Calculated properties

crystal & system & theory & remark & Bader partial charge on the silicon atom [e] & total Bader charge of the ligands [e] & outward displacement Δz of the silicon atom [Å] & smallest bond length linking the silicon atom to the surface [Å] & no. of Si-surface bonds left \\
\hline
amorphous SiO$_{2}$ with 1.4 free OH groups per square nanometre & top Si atom (originally bonded to 4 O) carrying 2 tfac (the surface has 2 H on its O atoms; tfac = trifluoroacetylacetonate), 1.45 nm² cell & r²SCAN+rVV10 & a state may be metastable; another bridge of the slab opens too; one patch of a glass that a learned potential made; the site is in a strained three-membered ring; the surface is metastable, as it has a lower form & 3.36 & -1.69 & 0.23 & 1.69 & 2 \\